First-principles data

Crystal; Symmetry; Case; Method; Remark; ¹¹⁵In nuclear quadrupole coupling constant [MHz]; η; Site spin magnetisation (Voronoi-cell integration) [electrons]; Local s-channel spin population (PAW-sphere projection) [electrons]; d-projected spin magnetization within the atom's PAW sphere [electrons]
bixbyite In2O3; Ia-3; Mo on In's site next to a vacancy of In, charge +1, spin 1/2, on the In site with 6 O at a mean 2.18 Å and the In site with 6 O at a mean 2.19 Å, about C1 symmetry, nucleus: In with 6 O at 2.15 to 2.20 Å, 4.51 Å from the atom with the most spin; HSE; this charge is never the stable one; 145; 0.15; 0.000; -0.001; 0.001